Calculated properties

Formula	Symmetry	Case	Theory	Remark	Result
Sc2GeSiO7	Cm	-	r2SCAN+rVV10	-	calculated E_gap 5.10 eV
NbTi3O8	C2/m	+2.4% biaxial strain in the (100) plane, other dimensions held	GFN1-xTB (tight binding)	-	strain energy 10.76 meV per atom; average in-plane normal stress (+ tensile, − compressive) 7.005 GPa
Li2NbSbO6	R3	R3 order with 100% unlike pairs	SevenNet-0 (machine-learned potential)	-	volume 10.9 A^3/atom
TiVO4	P-421m	-	PBEsol	-	unit cell dimension a 4.558 Å; unit cell dimension c 5.764 Å; ρ 4.515 g/cm3; mean NN distance 1.894 Å; minimum distance from V to any other atom 1.869 Å
LaLuAl2O6	P-3m1	at 6 GPa	r2SCAN	-	calculated E_gap 4.11 eV
AgCd2AlS4	Pmn21	+2% biaxial strain in the (001) plane	PBEsol	-	calculated E_gap 1.41 eV
ZrV3Si4	Pm	-	PBE	-	formation enthalpy -0.48 eV atom⁻¹
Cd2PbP2	P-4m2	-	PBE	-	ρ 6.881 g/cm3; mean NN distance 2.800 Å; unit cell dimension a 3.901 Å; unit cell dimension c 7.831 Å; mean distance d_avg of the 5 nearest atoms from the Cd site 2.802 Å
VHfTaS6	P3m1	-1% uniaxial strain along [1-100]	PBE+D3(BJ)	-	volume 18.7 A^3/atom
Ga3PAs2	P3m1	-	PET-OMAD-S (machine-learned potential)	-	isotropic shear modulus μ (Hill approximation) 38.69 GPa; polycrystalline Young's modulus (Hill) 97.64 GPa; elastic stiffness constant C11 128.6 GPa; elastic stiffness constant C12 42.72 GPa; elastic stiffness constant C13 33.93 GPa; elastic stiffness constant C33 136.7 GPa
As4S3Se3	-	2D sheet	PBE	doubtful	EA 4.35 eV
InAl3P2As2	R3m	at 4 GPa	PET-MAD-S 1.6 (machine-learned potential)	-	volume 21.8 A^3/atom
Fe5Co3Pd2	P4/mmm	-	r2SCAN	-	calculated E_gap 0.00 eV
ZrPI	P3m1	-	vdW-DF2	-	isotropic shear modulus μ (Hill approximation) 14.28 GPa; polycrystalline Young's modulus (Hill) 36.17 GPa; elastic stiffness constant C11 81.17 GPa; elastic stiffness constant C12 21.78 GPa; elastic stiffness constant C13 7.44 GPa
MoReS4	P-6m2	-	PBEsol	-	density of states within about 0.2 eV of the Fermi energy 0.609 states/eV per atom; maximum spin magnetic moment on a single atom 0.005 Bohr magnetons
AuSbS2	P4mm	+2.4% uniaxial strain along [110], other dimensions held	LDA	-	density of states within about 0.2 eV of the Fermi energy 0.234 states/eV per atom; ⟨v_F⟩ 10.36 10⁵ m/s
GaBN2	P3m1	-	PBEsol	-	elastic stiffness constant C13 108.4 GPa; elastic stiffness constant C33 688.4 GPa; elastic stiffness constant C44 126.5 GPa; Poisson's ratio ν_H in the Hill approximation 0.264; calculated Vickers hardness (empirical relation) 20.78 GPa; longitudinal sound velocity v_l (polycrystalline) 9.023 km/s
Ta2CoNiSi2	R3m	+1.12% shear strain between [11-20] and [1-100]	PBEsol	-	mean NN distance 2.405 Å; shortest Ta–neighbor distance in the first coordination shell 2.394 Å; maximum distance from Ta to its first-shell neighbors 2.439 Å
CrMn2GaN	P4/mmm	-1% biaxial strain in the (001) plane	LDA	-	density of states within about 0.2 eV of the Fermi energy 0.947 states/eV per atom; spin polarization near the Fermi level 7.64 %; maximum spin magnetic moment on a single atom 0.953 Bohr magnetons; strain energy 3.913 meV per atom; average in-plane normal stress (+ tensile, − compressive) -6.345 GPa
HfZrSe4	P-3m1	-	MACE-MPA-0 (machine-learned potential)	doubtful: it includes the strain energy of another functional's geometry	formation enthalpy -1.32 eV atom⁻¹
SnHf2MoS8	P3m1	-	PET-MAD-S 1.6 (machine-learned potential)	doubtful: it includes the strain energy of another functional's geometry	formation enthalpy -1.16 eV atom⁻¹
GaAlAsP	Pmm2	at 4.5 GPa	PET-OMat-S+D3(BJ) (machine-learned potential)	-	volume 20.4 A^3/atom
Sr2CaO3	P-3m1	+2.4% biaxial strain in the (0001) plane	SevenNet-0 (machine-learned potential)	-	strain energy 10.18 meV per atom; average in-plane normal stress (+ tensile, − compressive) 4.039 GPa
KBiHf2O6	Pmm2	-1.5% uniaxial strain along [100]	PBEsol	-	maximum distance from O to its first-shell neighbors 2.688 Å; mean lateral strain ε_lat 0.364 %